Calculated properties

At the HSE06 level, Lu₂Ge₂O₇ (P4₁2₁2, tetragonal) shows a net moment of 0.00 μB per atom. At the r²SCAN level, AgMnCl₃ (R3c, rhombohedral) shows an energy of formation of -1.21 eV per atom. At the r²SCAN level, MgTi2Rh4Pd5 (P4/mmm) shows a bulk modulus of 192 GPa. At the r²SCAN level, K₄CuF₆ (P1̄, triclinic) (remark: the magnetic order is undecided) shows a largest atomic moment of 0.75 μB, a magnetisation of 0.06 T and a lead of parallel spins over the best other order of 0.0 meV per magnetic atom.